DFT results

Pb2AlNbO6 [P4/mmm] by HSE06@PBE → calculated band gap 2.4 eV